HISS predicts that Ag<sub>3</sub>NbS<sub>2</sub>TeSe [No. 8] (biaxial ε<sub>∥</sub> = +1%, (001) plane) has a computed E<sub>g</sub> of 2.3 eV.

DFT (r2SCAN) gives K2NiF4-type Rb<sub>2</sub>MnF<sub>4</sub> (remark: doubtful: two programs disagree under PBEsol) a maximum local spin moment of 4.393 μB.

rVV10 predicts that Se<sub>4</sub>O<sub>9</sub> [No. 148] (biaxial ε<sub>∥</sub> = -2%, (0001) plane) has a volume of 13 Å^3/atom.

DFT (PBEsol) predicts that Cs<sub>2</sub>KCuF<sub>6</sub> double perovskite (biaxial ε<sub>∥</sub> = -1.6%, (111) plane) has a volume of 17 Å^3/atom.

PET-OMat-S (machine-learned potential) predicts that AlIn<sub>5</sub>P<sub>6</sub> [No. 162] has a G<sub>Hill</sub> of 13.30 GPa, a Young's modulus E in the Hill approximation of 37.55 GPa, a Γ-point frequency of the computational cell's topmost phonon branch of 265.3 cm-1, a Poisson's ratio from the Hill-averaged bulk and shear moduli of 0.412, a polycrystalline longitudinal sound velocity of 4.112 km s⁻¹ and a transverse sound velocity v<sub>t</sub> of the polycrystalline aggregate of 1.594 km s⁻¹.

DFT (r2SCAN) predicts that rock-salt ScSe [No. 225] (biaxial ε<sub>∥</sub> = +1%, (001) plane) (remark: without LO-TO splitting) has an ω<sub>max</sub>(Γ) of 243 cm-1.

DFT (r2SCAN) gives chalcopyrite ZnSiP<sub>2</sub> (at 5 GPa) a lowest ω<sub>opt</sub>(Γ) (< 0 if imaginary) of 105.1 cm-1, a mean clamped-ion dielectric constant of 9.473 and a long-wavelength index of refraction (isotropic average) of 3.078. In experiments on ZnSiP2 (I-42d) at ambient pressure, the electronic permittivity is 9.6 (in the basal plane) and the refractive index is 3.06 (at 900 nm, in the basal plane, 300 K).

DFT (r2SCAN) predicts that Rb<sub>2</sub>ThAu<sub>2</sub>Te<sub>4</sub> [No. 12] has a ΔH<sub>f</sub> of -1.0 eV atom⁻¹.

hybrid DFT (HSE06) predicts that YCoBN [No. 129] has an elastic constant C<sub>33</sub> of 324.3 GPa, an elastic constant C<sub>44</sub> of 119.6 GPa, a Poisson's ratio from the Hill-averaged bulk and shear moduli of 0.275, a polycrystalline longitudinal sound velocity of 7.471 km s⁻¹, a transverse sound velocity v<sub>t</sub> of the polycrystalline aggregate of 4.160 km s⁻¹ and an elastic Debye temperature θ<sub>D</sub> of 619.2 K.

SCAN gives Ti<sub>3</sub>Ru [No. 63] a ΔH<sub>f</sub> of -0.4 eV atom⁻¹.

MS-B86bl gives CaFeBiHfO<sub>6</sub> [No. 146] (remark: not the ground state) a volume of 14 Å^3/atom.

DFT (r2SCAN) predicts that Na<sub>2</sub>ZnPbSeS<sub>3</sub> [No. 8] (remark: without LO-TO splitting) has an ω<sub>max</sub>(Γ) of 290 cm-1.